DFT-HSE06 gives the (001) surface plane of calcium cobalt fluoride (CaCoF<sub>4</sub>) in I4<sub>1</sub>/a, tetragonal (8.2 Å film) an electron affinity (EA) of 2.19 eV.
DFT-HSE06 gives the (101) surface of Au3AgCu2 in P4/mmm (10.9 Å film) a workfunction of 4.57 eV.
WC gives the (11-20) surface plane of indium gallium phosphide (InGaP<sub>2</sub>) in R-3m, rhombohedral (8.0 Å film) (remark: doubtful: it includes the strain energy of another functional's geometry) a surface energy of 0.74 J/m².
PBE0 gives Y replacing Hf in monoclinic hafnia (25% Y) a calculated energy gap between occupied and unoccupied states of 0.000 eV, a total magnetic moment per cell of 1 μ_B and a max. atomic spin moment m<sub>s</sub> of 0.309 μ_B.
DFT-PBEsol gives Al replacing Zn in intermetallic BaZnIn<sub>3</sub> in I4mm, tetragonal (1 in 5) a density of electronic states g(E) within roughly 0.4 eV on either side of the Fermi level of 0.340 states/eV per atom.
DFT-r2SCAN predicts that Li substituting for Cd (site 1 of 3) in Cd3Zn5Se4Te4 in Cm (1 in 9) (remark: doubtful) has a total magnetic moment per cell of 0.288 μ_B and a max. atomic spin moment m<sub>s</sub> of 0.042 μ_B.
DFT-PBEsol gives manganese nickel gold nitride (Mn<sub>4</sub>NiAuN<sub>2</sub>) in P-6m2, hexagonal a polycrystalline shear wave velocity of 3.068 km s⁻¹ and a Debye temperature from elastic constants of 464.2 K.
DFT-r2SCAN gives a neutral F vacancy in KTe3O6F in R-3 (44-atom cell) a calculated width of the largest electronic gap close to E<sub>F</sub> of 2.171 eV and a calculated energy gap between occupied and unoccupied states of 0.265 eV.
MACE-MPA-0 (machine-learned potential) predicts that the (110) surface plane of intermetallic FePt<sub>4</sub>Zn in P4/mmm, tetragonal (5.8 Å film) has a surface energy of 1.89 J/m².
EAM (force field) predicts that Ti3Pd5 in P4/mmm (remark: doubtful: it relaxed to a cell whose proportions differ from the given one's by over 8%) has an average volume per atom of 16.4 Å^3/atom.
DFT (LDA) predicts that the (110) surface of Sc2NiAg in P4/mmm (6.7 Å film) has a density of electronic states g(E) within roughly 0.2 eV on either side of the Fermi level of 0.826 states/eV per atom.
SevenNet-l3i5 (machine-learned potential) predicts that calcium nickel silicide (CaNiSi<sub>2</sub>) in Cmcm, orthorhombic has a VRH shear modulus G of 37.72 GPa, an E<sub>Hill</sub> of 99.28 GPa, a Poisson's ratio (Hill) of 0.316, a longitudinal wave speed c<sub>L</sub> in a polycrystal of 6.079 km s⁻¹, a polycrystalline shear wave velocity of 3.154 km s⁻¹ and a Debye temperature from elastic constants of 409.0 K.
DFT-PBEsol gives SnGe<sub>4</sub>Se<sub>4</sub>Te in R3m, rhombohedral an incompressibility of 47 GPa.
DFT-HSE06 predicts that the (110) surface plane of intermetallic ZrRuCoGa in F-43m, cubic (8.6 Å film) has a calculated VBM–CBM gap of 0.00 eV.
PBEsol+DMFT predicts that O replacing N in LaNiSiN in P4/nmm, tetragonal (1 in 8) has a largest long-lived d-shell local moment in the paramagnetic state of 0.073 μ_B and a maximum instantaneous local moment of a d shell of 0.988 μ_B.
DFT (LDA) predicts that yttrium molybdenum carbide (Y<sub>3</sub>MoC<sub>3</sub>) in Cmcm, orthorhombic has a density of electronic states g(E) within roughly 0.4 eV on either side of the Fermi level of 0.419 states/eV per atom.
DFT-r2SCAN gives PdNi2B in Cmcm a lattice parameter a of 2.953 Å, a unit cell dimension b of 8.326 Å, a lattice parameter c of 6.681 Å, a crystallographic density D<sub>x</sub> of 9.487 g/cm³, an average nearest-neighbor distance ⟨d<sub>NN</sub>⟩ of 2.087 Å and a smallest interatomic separation of 2.029 Å.
DFT (LDA) predicts that palladium gold tin arsenide (PdAu<sub>4</sub>SnAs<sub>2</sub>) in Immm, orthorhombic (remark: doubtful: it includes the strain energy of another functional's geometry) has an E<sub>form</sub> of -0.02 eV per atom.
GAM gives the (001) surface of K2TeSe3 in P21/c (18.8 Å film) an ionization energy of 5.14 eV.
MGGAC predicts that a sheet of ThSe2Cl2 in C2/m (2 layers) has an ionization energy of 6.46 eV.
DFT (LDA) gives intermetallic FeCo<sub>4</sub>Al<sub>5</sub> in P4/mmm, tetragonal a density of electronic states g(E) within roughly 0.2 eV on either side of the Fermi level of 0.532 states/eV per atom and a max. atomic spin moment m<sub>s</sub> of 0.068 μ_B.
DFT-r2SCAN gives AgSbO2 in P21/m an E<sub>form</sub> of -0.97 eV per atom.
DFT-PBEsol gives intermetallic Y<sub>6</sub>Au<sub>5</sub>Sn in Cmmm, orthorhombic an E<sub>form</sub> of -0.84 eV per atom.
MACE-MPA-0 (machine-learned potential) predicts that a neutral Ti vacancy in TiNi2Al in P63/mmc (32-atom cell, from the pure elements) has a defect formation enthalpy ΔH<sub>f</sub> of 3.40 eV.
PBEsol+D3(BJ) gives BIn<sub>3</sub>Sb<sub>2</sub>As<sub>2</sub> in Cmm2, orthorhombic a density of electronic states g(E) within roughly 0.4 eV on either side of the Fermi level of 0.155 states/eV per atom.
DFT-HSE06 predicts that Se substituting for Br in Sn3Br2I4 in P-3m1 (12.5% Se) has a calculated width of the largest electronic gap close to E<sub>F</sub> of 1.921 eV, a calculated energy gap between occupied and unoccupied states of 0.000 eV and a max. atomic spin moment m<sub>s</sub> of 0.202 μ_B.
r²SCAN+rVV10 gives V_Hf^{0} (next to 3 S) in trigonal Hf3SSeTe4 in P3m1 (36-atom cell, from the pure elements) (remark: doubtful: the cell, or its vacuum, may be too small for this result) a defect formation enthalpy ΔH<sub>f</sub> of 5.08 eV.
r²SCAN+SOC gives Al replacing Zn in intermetallic NbPt<sub>9</sub>Zn<sub>2</sub> in P4/mmm, tetragonal (1 in 4) a density of electronic states g(E) within roughly 0.4 eV on either side of the Fermi level of 0.544 states/eV per atom.
DFT-r2SCAN gives a neutral In vacancy in Mg4In2N in I41/amd (28-atom cell) a density of electronic states g(E) within roughly 0.4 eV on either side of the Fermi level of 0.217 states/eV per atom.
DFT-PBEsol gives neutral interstitial Ge in Sr<sub>3</sub>GeO in Imma, orthorhombic (30-atom cell, from the pure elements) a defect formation enthalpy ΔH<sub>f</sub> of 1.22 eV.
PET-OMAD-S (machine-learned potential) gives BeCdSn4Zn2Te8 in P-1 (remark: doubtful: the cell and its end members may not have kept one structure) an excess enthalpy over a mechanical mixture of C2/m CdSn<sub>2</sub>ZnTe<sub>4</sub> and C2/m BeSn<sub>2</sub>ZnTe<sub>4</sub> of 6.088 meV/atom.
WC predicts that Ge replacing P (site 3 of 3) in B<sub>5</sub>P<sub>3</sub>AsSb in R3m, rhombohedral (1 in 12) (remark: doubtful: it includes the strain energy of another functional's geometry) has an energy of substitution of 1.47 eV.